| Compound | System | Method | Remark | Mean initial-state O 1s binding-energy shift (relative to the same atoms without the defect) [eV] |
|---|---|---|---|---|
| InGaZnO$_{4}$ (amorphous) | 11 O atoms (those within 4 Å of the defect) at an O vacancy (charge +2; the missing O was bonded to 2 In and 2 Ga; nearest metals Ga at 2.2 Å, In at 2.3 Å, Ga at 2.3 Å, In at 2.7 Å and Zn at 3.0 Å) | DFT-r2SCAN | not checked against measurements; a learned potential made the glass; includes a lasting rearrangement of the glass; without the cell's charged background, about 0.2 eV higher per unit of positive charge | 0.24 |